compound  symmetry  method  mean distance from Na to its 6 nearest neighbours [Å]
MgNa₂GeO₄  C2/m, no. 12  DFT-PBEsol  2.370